DFT results

## rhombohedral Cs2Zr(BO3)2 in R-3m
r2SCAN results
incompressibility: 46 GPa

## ScHf2Sb in I-4
r2SCAN+rVV10 results
incompressibility: 102 GPa

## monoclinic Th2Os2Ga in C2/c
r2SCAN+rVV10 results
incompressibility: 132 GPa

## tetragonal MgAu2 in I4/mmm
r2SCAN results
incompressibility: 108 GPa